DFT results

Crystal	System	Functional	Magnetization M [Bohr magnetons per atom]
hcp Ni(0001) surface	8.0 Å film	GGA-PBE	0.65